Simulation summary

compound; space group; system; theory; remark; ²⁷Al Fermi contact coupling A_iso [MHz]; b(²⁷Al) = (A∥ − A_iso)/2 [MHz]
AlN; -; nearest-neighbor Zn_Al–H_i pair, charge -1, spin 1/2, about Cs symmetry, nucleus: Al with 4 N at 1.84 to 1.91 Å, 3.9 Å from the atom with the most spin, mean of 2 alike; PBEsol on HSE06 geometries; "this charge is never the stable one; the isotropic part lacks core polarization"; 42.2; 3.57
theta-Al2O3; C2/m; Hf on Al's site next to N on O's site, charge -1, spin 1/2, on the Al site with 6 O at a mean 1.93 Å and the O site with 4 Al at a mean 1.93 Å, about Cs symmetry, nucleus: Al with 6 O at 1.80 to 1.97 Å, 3.06 Å from the atom with the most spin, mean of 2 alike; HSE06; the isotropic part lacks core polarization; 61.8; 1.74